CsI₂ (C2/m), biaxial ε_∥ = -1%, (100) plane by r2SCAN meta-GGA -> maximum first-shell bond length around cesium 4.326 Å, out-of-plane strain ε_⊥ for the (100) orientation 0.638 %
Cs₂SiS₃ (C2/m), -2.25% uniaxial strain parallel to [010] by r2SCAN meta-GGA -> maximum first-shell bond length around cesium 3.915 Å, mean strain normal to the load axis 0.462 %
CsRb2MgBr5 (Immm), -0.75% biaxial strain in the (100) plane by r2SCAN meta-GGA -> maximum first-shell bond length around cesium 3.941 Å, out-of-plane strain ε_⊥ for the (100) orientation 0.415 %
CsCoS₂ (Immm) by r2SCAN meta-GGA -> maximum first-shell bond length around cesium 4.392 Å
CsRbLi2Zn2O4 (C222), +1% uniaxial strain along [001] by r2SCAN meta-GGA -> maximum first-shell bond length around cesium 3.842 Å, mean strain normal to the load axis -0.215 %
Cs₂SnBrCl₃I₂ (Fmm2), biaxial ε_∥ = +3%, (100) plane by r2SCAN meta-GGA -> maximum first-shell bond length around cesium 4.154 Å, out-of-plane strain ε_⊥ for the (100) orientation -4.029 %
Cs₂TlCl₃ (Immm), biaxial ε_∥ = -1.5%, (001) plane by HSE06 hybrid DFT -> maximum first-shell bond length around cesium 3.550 Å, out-of-plane strain ε_⊥ for the (001) orientation 1.360 %
Cs₃H₂F (Immm) by r2SCAN meta-GGA -> maximum first-shell bond length around cesium 3.193 Å